[r2SCAN+SOC] Ti6VSb2 [P-62m], neutral interstitial N, pure-element reservoirs, 27-atom supercell (remark: doubtful: it includes the strain energy of another functional's geometry): E_form = -2.93 eV
[DFT-HSE06] IrNiSi [F-43m], Ga substituting for Si, 1 in 8: density of states within about 0.4 eV of the Fermi energy = 0.348 states/eV per atom
[DFT-HSE06] Ag6InAl [P4/mmm], Pt dopant on an Ag site (next to 8 Ag, 2 Al and 2 In), on 1 of 24 sublattice sites: ΔE_sub = -1.06 eV
[GW (G0W0@r2SCAN)] CsH6AsC2Se2 [C2/c], Ge dopant on an As site, on 1 of 4 sublattice sites: calculated ε(lowest unoccupied) − ε(highest occupied) = 2.825 eV
[DFT-r2SCAN] PdAgS4 [P2/c], (010) surface, 7.7 Å film: specific surface energy = 0.23 J m⁻²
[DFT-HSE06] CaMgTi2O6 [R3], neutral O vacancy (4-fold site), pure-element reservoirs, 40-atom supercell: E_form = 5.80 eV
[DFT-PBEsol] Ti4Ni2O [Fd-3m], Mo substituting for Ti (16-fold site), 1 in 16: lattice parameter a = 11.18 Å, average distance from the dopant site to its 2 nearest neighbors = 2.103 Å, ΔV/V (per-atom volumes) = -0.104 %
[DFT-r2SCAN] BaAgSbSe3 [P21/m]: conduction-band effective mass = 0.29 mₑ
[LDA (VWN)] Te2Se [P63mc], ultrathin sheet, 2-layer: conduction-band effective mass = 0.08 mₑ
[DFT-PBEsol] Mg9Si5 [P63/m], Zr substituting for Mg (11-fold site), 1 in 18: density of states within about 0.4 eV of the Fermi energy = 0.264 states/eV per atom
[DFT-HSE06] ScBi3S6 [R-3], I substituting for S (site 1 of 2), 8.33% I: calculated largest energy gap near the Fermi level = 1.348 eV, calculated ε(lowest unoccupied) − ε(highest occupied) = 0.000 eV
[HISS] Y2ZnGa3 [P3m1], neutral Ga vacancy (site 1 of 3), 24-atom cell: density of states within about 0.4 eV of the Fermi energy = 0.365 states/eV per atom